Calculations on cleavage through a sheet of interstitial Cu in the (111) plane of Si (Fd-3m) (1.95 Cu per nm² or 1 per 4 primitive cells of the plane, neutral cell, cut between atomic planes 2.36 Å apart) with PBEsol on rescaled r2SCAN geometries (remark: not checked against measurements; may be of another magnetic state; may depend on the slab's thickness; less certain, as the guest may lift the face's reconstruction) yield a change in relaxed cleavage energy per copper atom (energy of segregation from the crystal to the cleaved surface, negative means embrittlement) of -0.61 eV, a relaxed (W_sep − W_sep,pure)/W_sep,pure of -6.7 % and a relaxed work of separation W_sep (both surfaces combined) of 2.64 J m⁻².

With RPBE on rescaled r2SCAN geometries, we obtain for (0001) cleavage through a layer of substitutional Cu on Ru sites in hexagonal Ru (P6₃/mmc, no. 194) (1 Cu per 4 primitive in-plane unit cells (planar density 3.95 × 10¹⁴ cm⁻²), electrically neutral cell, fracture plane between layers initially 2.13 Å apart) (remark: the same calculation in r2SCAN missed its lab check) a change in relaxed cleavage energy per copper atom (energy of segregation from the crystal to the cleaved surface, negative means embrittlement) of -0.99 eV and a relaxed (W_sep − W_sep,pure)/W_sep,pure of -12.5 %.